Simulation summary

- NpRh2Ge2 [No. 139]: r²SCAN local magnetic moment on Np 3.82 Bohr magnetons, local magnetic moment on Rh 0.05 Bohr magnetons
- Mg30CoMnO32 [No. 123]: r²SCAN+U local magnetic moment on Co -2.57 Bohr magnetons, local magnetic moment on Mn 4.17 Bohr magnetons
- FeNi4Ir2 [No. 12]: r²SCAN local magnetic moment on Fe 3.12 Bohr magnetons, local magnetic moment on Ir 0.60 Bohr magnetons
- Na4FeAl3O8 [P1]: r²SCAN+U local magnetic moment on Fe 3.79 Bohr magnetons